MgSc5S6 (space group C2/m) was studied in DFT-r2SCAN, where its interband ε_2 at 3 eV equals 0.52 and its interband ε_2 at 5 eV equals 5.5. Within DFT-r2SCAN, the Ag-In compound Ag5In (space group C2/m) is found to have a stiffness matrix element C11 of 146 GPa, a stiffness matrix element C12 of 79.1 GPa, a stiffness matrix element C13 of 68.2 GPa, a stiffness matrix element C22 of 141 GPa, a stiffness matrix element C23 of 69.5 GPa and a stiffness matrix element C33 of 152 GPa. Fe3O24P6V2W (space group R3) was studied in r2SCAN+U, where its average atomic basin volume of iron from Bader analysis equals 7.5 Å3, its average atomic basin volume of vanadium from Bader analysis equals 11.6 Å3, its average atomic basin volume of tungsten from Bader analysis equals 9.8 Å3, its average atomic basin volume of phosphorus from Bader analysis equals 2.8 Å3 and its average atomic basin volume of oxygen from Bader analysis equals 15.2 Å3. C11H18O3S2 (space group C2) was studied in DFT-HSE06, where its theoretical electronic band gap equals 4.20 eV.